| Compound | System | Method | Remark | Result |
|---|---|---|---|---|
| the second transition state in the aqueous oxidation of the Si-Ge bond of SiH3-GeH3 (a cluster model of SiGe) by HO2⁻ | 3 further explicit waters, etchant at 1 mol/L, multistep oxidation; at this point: Ge-O forms, Si-Ge breaks and O-O breaks | ωB97M-V/SMD//B3LYP-D4 | - | Si-Ge WBO (bond to leaving group) 0.60; IAO partial charge of the central Si 0.76 e; net atomic charge of the leaving Ge from IAO population analysis 0.05 e |
| a-SiO<sub>2</sub> surface at a coverage of 4.1 F nm⁻² | etch step (*O)SiF3 + HF(g) + HF(g) → *OH + HF(g) + SiF4(g) (HF breaking the last Si-O back bond, with a second HF as the proton's relay; once the site has reacted with 1 HF), Si site with initial Si-F bond lengths of 1.56, 1.57 and 1.57 Å and Si-O of 1.61 Å, cleavage of the 1.61 Å bond, 1.45 nm² surface cell | HSE06-D3(BJ)//r2SCAN+rVV10 | one edge is a state of the slab's back; one patch of a glass that a learned potential made; one site of one small amorphous model; the surface is metastable, as it has a lower form | E<sub>LUMO</sub> − E<sub>vac</sub> of the slab (after the step, any gaseous product desorbed) -1.77 eV |